amorphous indium gallium oxide with an atomic In:Ga ratio of 1:5, O atom (bonded to 1 In and 2 Ga at 1.86 to 2.16 Å), pristine, quenched model 2; r2SCAN (remark: such values missed their lab check; a learned potential made the glass); ¹⁷O QCC (C_Q) 5.67 MHz; asymmetry parameter of the nuclear quadrupole interaction 0.63
gas-phase oxidative addition Rh(acac)(cod) + NH3 → RhH(acac)(NH2)(cod), acac: acetylacetonate, cod: 1,5-cyclooctadiene; transition-state theory with Eckart tunneling on ωB97M-V//ωB97X-D3(BJ) (remark: this method missed its lab check on rates; may be far slower at low pressure); log10 of the high-pressure-limit rate constant (cm³ molecule⁻¹ s⁻¹) at 100 °C -36.9; log10 of the high-pressure-limit rate constant (cm³ molecule⁻¹ s⁻¹) at 200 °C -31.9; log10 of the high-pressure-limit rate constant (cm³ molecule⁻¹ s⁻¹) at 300 °C -28.6; log10 of the high-pressure-limit rate constant (cm³ molecule⁻¹ s⁻¹) at 400 °C -26.3
a-InGaZnO$_{4}$ at a low density of 5.24 g/cm³, O atom (bonded to 1 In, 1 Ga and 2 Zn; 2.42 Å from the defect) at an O vacancy holding one H (charge -1; as H on metal; the missing O was bonded to 2 Ga and 1 Zn; nearest metals Ga at 1.8 Å, Zn at 2.0 Å, Ga at 2.8 Å, Zn at 3.1 Å and Zn at 3.6 Å); r2SCAN (remark: not checked against measurements; a learned potential made the glass; it may ionize in a larger cell; metals trap two of the electrons, and in HSE06 such forms are almost never as stable as charge +1; without the cell's charged background, about 0.2 eV higher per unit of positive charge; with the core hole its sign may differ); initial-state O 1s binding energy relative to the average for oxygen in the defect-free film 0.19 eV; initial-state oxygen 1s core-electron binding energy minus that of the same atom without the defect 0.08 eV
free pair of neutral titanium and iodine atoms, pair energy minus the sum of the isolated-atom energies, lowest state found; scalar-relativistic LDA (remark: not checked against measurements); V(r = 1.2 Å) 77.15 eV; V(r = 1.3 Å) 51.54 eV; V(r = 1.4 Å) 34.10 eV; V(r = 1.5 Å) 22.15 eV; V(r = 1.6 Å) 13.45 eV; V(r = 1.8 Å) 3.386 eV
amorphous SiO2 with one OH group to six Si (modelled as Si36O75H6), reaction Si-O + H2O → Si-OH + H-O of one molecule with one Si-O bond, at one 1.62 Å bond picked for a low product, with the attacked Si bonded to 4 O, and the leaving O to 2 Si at an angle of 152° to the bond; r2SCAN on r2SCAN+rVV10 geometries (remark: the same calculation in r2SCAN+rVV10 missed its lab check on reaction energies; the glass is a bond-switching model); energy of reaction from the separated gas molecule and glass, negative when energetically favored -0.69 eV
CH$_{2}$OH on the Si-terminated (110) surface of Mo$_{3}$Si; r2SCAN+rVV10//rev-vdW-DF2 (remark: the same calculation in rev-vdW-DF2 missed its lab check); E$_{form}$ (ref. CH$_{4}$(g), H$_{2}$O(g), H$_{2}$(g)) 0.92 eV
C (Fd-3m), Ir on C's site, with the pure elements as reservoirs; r2SCAN with HSE06 band edges (remark: not converged with the cell's size; not checked against measurements); formation energy for E$_{F}$ in the middle of the band gap 10.91 eV; preferred defect charge q with the electron chemical potential at mid-gap 1 e
gaseous BH(NEtMe), name: (ethylmethylamido)hydridoboron; r2SCAN-D4//ωB97X-D3(BJ) (remark: not checked against measurements; the ion is at best metastable); electron affinity E(optimized neutral) − E(optimized anion) -0.24 eV; anion vertical electron detachment energy (VEDE) 0.00 eV
interstitial O$_{2}$ in a-InGaZnO with In:Ga:Zn = 1:3:2, adjacent to a void, where the charge 0 state is a triplet O$_{2}$ molecule with no metal bound to either O; HSE06 (relaxed in HSE06) (remark: a learned potential made the glass; not checked against measurements, and a related check on crystals missed; one site in one model); effective two-electron correlation energy (U_eff) 0.84 eV
anion dissociation (InF$_{2}$Br⁻ → InFBr + F⁻, gas phase); ωB97M-V//ωB97X-D3(BJ) (remark: not checked against measurements); dissociation energy at 0 K 3.52 eV
gas-phase reaction Ge(iBu)Cl3 → GeCl3 + iBu; a collision-limit estimate on CCSD(T)//PBE0-D3(BJ) (remark: not checked against measurements); upper bound on log10(k∞/s⁻¹) at 200 °C -16.6; upper bound on log10(k∞/s⁻¹) at 300 °C -10.2; upper bound on log10(k∞/s⁻¹) at 400 °C -5.6
Σ41 (910)[001] symmetric tilt grain boundary in bcc Mo; RPBE (remark: not checked against measurements; may depend on the cell's size); work of separation into two free surfaces 4.66 J m-2
gaseous Ti(OH)3⁻, singlet, anion of: trihydroxotitanium; ωB97X-D3(BJ); r(Ti-O) (center to ligand) 1.890 Å; smallest angle between two Ti–O bonds at the same Ti atom 119 °; maximum O-Ti-O angle 120 °
Hf$_{2}$In$_{5}$ (P4/mbm, no. 127), cell and coordinates from the r²SCAN meta-GGA; r2SCAN + Boltzmann transport with a constant mean free path (remark: this method missed its lab check; so anisotropic that a polycrystal's value can lie far from the mean); Hall carrier concentration n$_{H}$ at 295 K (from the magnitude of the mean R$_{H}$) 0.929 ×10²² cm⁻³; Hall mobility per nanometre of carrier mean free path (T = 295 K) 3.12 cm2/V·s
dissociation of adsorbed CO into adsorbed C and O atoms on the Al/Ni-terminated NiAl(110) surface; harmonic transition-state theory on RPBE//rev-vdW-DF2; base-10 logarithm of the forward reaction rate constant in s⁻¹ at 200 °C -9.4; base-10 logarithm of the forward reaction rate constant in s⁻¹ at 300 °C -5.7; base-10 logarithm of the forward reaction rate constant in s⁻¹ at 400 °C -3.1; log10 of the backward rate constant in site⁻¹ s⁻¹ at 300 °C and unit coverages -2.3; log10 of the fraction of gas-phase collisions with the surface that lead to reaction at 300 °C -13.8
the aqueous cleavage of the Si-N bond of Si(CH3)(NH2)2-NHSiH3 (a cluster model of SiCN) by water, 3 further explicit waters, in pure water, associative path; PBE0-D3(BJ)/SMD//B3LYP-D4 (remark: this method missed its lab check); complexation free energy at 25 °C (reactant complex minus separated reactants) 4.1 kJ/mol; activation free energy from the separated reactants to the first transition state (Si–O bond formation) at 25 °C 71.5 kJ/mol; Gibbs free energy of the first intermediate (adduct) relative to the separated reactants at 25 °C -3.9 kJ/mol; Gibbs free energy of the second transition state (H transfer) relative to the separated reactants at 25 °C 33.6 kJ/mol; G(INT2, adduct) − G(separated reactants) at 25 °C 28.2 kJ/mol; G(INT3, adduct) − G(separated reactants) at 25 °C 14.4 kJ/mol
Zr(NEt2)4 adsorbed on hydroxylated α-Al2O3(0001), with 15.3 bridging OH per nm², molecular adsorption, coverage 0.73 nm⁻²; RPBE-D3//r2SCAN+rVV10 (remark: not checked against measurements); E$_{slab}$+ads − E$_{slab}$ − E$_{ads}$,free -1.26 eV
SiH$_{3}$SiH$_{2}$ on the Si-terminated (111) facet of TiSi$_{2}$ (C54 structure) after preadsorption of 3.7 N(CH$_{3}$)$_{2}$ per nm², slab area 1.36 × 10⁻¹⁴ cm² per cell; RPBE//rev-vdW-DF2 (remark: the same calculation in rev-vdW-DF2 missed its lab check on clean surfaces); E$_{f}$ (vs. SiH$_{4}$(g), H$_{2}$(g)) 0.98 eV; weakening of adsorption relative to the clean surface (positive if weaker) 0.85 eV
polar orthorhombic (Pca21) HfO$_{2}$ with Y on 6.25% of the cation sites and compensating vacancies on 1.56% of the O sites, unstressed, disorder represented by a single Hf$_{30}$Y$_{2}$O$_{63}$ quasirandom cell; PBEsol; mean strain-clamped static permittivity, electronic plus ionic 22.3; long-axis (a) static dielectric constant, strain-clamped 19.8; static dielectric constant along b at fixed strain 24.1; ε$_{c}$ at fixed strain (static, polar axis) 23.0
single Fe atom on freestanding 1T-TiS$_{2}$ monolayer with one S vacancy in the top S layer, at the saddle point for penetration through the sheet; r2SCAN+rVV10; structural deformation energy of the sheet 2.69 eV
CW$_{2}$ (P$\bar{3}$1m, no. 162), silver impurity atoms dissolved, rich limits from the elemental reference phases or the onset of spontaneous vacancy formation, neglecting secondary compound phases; PBEsol on r2SCAN geometries (remark: not checked against measurements); equilibrium E$_{a}$ for interstitial diffusion from the ground-state site, W-rich 5.02 eV; equilibrium E$_{a}$ for interstitial diffusion from the ground-state site, C-rich 5.13 eV
a-InGaZnO (In:Ga:Zn = 2:1:1), In atom (bonded to 6 O at 2.09 to 2.61 Å), pristine, quenched model 2; LAK on r2SCAN geometries (remark: such values missed their lab check, which had only other elements; a learned potential made the glass); ¹¹⁵In NMR quadrupolar coupling parameter C_Q 156 MHz
Al (Fm-3m), N trapped at a vacancy, N next to 4 Al, including the vacancy's formation, N taken from NH3 with release of H2; PBEsol on rescaled r2SCAN geometries (remark: not checked against measurements; a site further from the vacancy may bind it more); E$_{sol}$ (no ZPE) 1.12 eV; heat of solution with the ZPE correction calculated in r2SCAN 0.72 eV
Si0.5Ge0.5(100)-(2×1), with one H on each dimer atom, O atom (in C5H3F6O2; bonded to H and C; donating an H bond to O) of reacted hexafluoroacetylacetone (enol) (turned into C5H3F6O2 (with H from the slab, on Si)), coverage 0.82 per nm²; r2SCAN+rVV10 (remark: one random arrangement of the alloy; other products may be lower); d(O–H) 0.97 Å; d(O–C) 1.34 Å; donated H-bond length (H···O) 1.83 Å; height along the surface normal, measured from the adsorbate-free slab's topmost heavy atom 3.4 Å